Computed values

HSE06 predicts that N_Se in Tl2GeSe3 (space group P-1) (on the 2i (0.22, 0.97, 0.49) site) (remark: further charges may be stable) has a trap level Et − Ev (0/-) of 0.04 eV and a trap depth Ec − Et (0/-) of 1.56 eV.
HSE06 gives Eu on Li's site in Li2MgBr4 (space group Cmmm) (remark: further charges may be stable) a trap level Et − Ev (2+/+) of 0.76 eV, a trap depth Ec − Et (2+/+) of 5.04 eV, a trap level Et − Ev (+/-) of 5.27 eV and a trap depth Ec − Et (+/-) of 0.54 eV.
r²SCAN gives the (100) face of γ-Ca2SiO4 (outermost layer Ca, subsurface 2 O) a surface energy γ of 1.09 J/m2.
r2SCAN with HSE06 band edges predicts that Mg on Ga's site in GaAl2As3 (space group Cc) (in the growth that favours it most) has a ΔHf (EF = E_VBM + Eg/2) of 0.29 eV.
r2SCAN+rVV10 with HSE06 band edges predicts that V_Te in ZnMgTeSe (space group R3m) (at the allowed chemical potentials that minimize its formation energy) has a formation energy in the -4 charge state with the Fermi level at the valence band maximum of 12.54 eV.
r2SCAN+rVV10 predicts that the (001) face of BiSb7Te12 (space group C2/m) (outermost layer 8 Te, subsurface BiSb7) has a work of cleavage of 20.5 meV Å⁻² and a direction-averaged surface stress (tensile positive) of 0.2 N/m.
r2SCAN with HSE06 band edges predicts that Li_Mg in HfMg2O4 (space group C2/m) (remark: further charges may be stable) has a number of unpaired electrons (q = 0) of 1 and a number of unpaired electrons (q = -1) of 0.00.
HSE06 predicts that the (101) surface of AgCuIn2S4 (space group I-4) (ending in Cu over S, from the bulk band edges) has a conduction band minimum below the vacuum level of 4.87 eV.